Computed values

Task: estimate the r²SCAN result for Sc5AuZn4 [P4/mmm, #123].
Answer: mean interband ε2 from 800 to 2500 nm 18

Task: estimate the r²SCAN result for RhSnRuO6 [P4_2nm, #102].
Answer: bulk over shear modulus 2.38, longitudinal sound speed 7.33 km/s, transverse sound speed 3.80 km/s, mean sound speed 4.26 km/s, Debye temperature 569 K and minimum lattice thermal conductivity 1.7 W/(m K)

Task: estimate the r2SCAN with spin–orbit coupling result for C2H3F2NO [P2_1/c, #14].
Answer: valence spin splitting 0.00 meV, valence spin splitting coefficient α 0.00 eV Å, conduction spin splitting 0.00 meV and conduction spin splitting coefficient α 0.00 eV Å

Task: estimate the r2SCAN+rVV10 shifted to the HSE06 gap result for C14H18N4O2 [P-1, #2].
Answer: refractive index at 589 nm (nearly perpendicular to the ab plane) 1.56, refractive index at 589 nm (at 9° from a) 1.83 and refractive index at 589 nm (at 13° from b) 2.01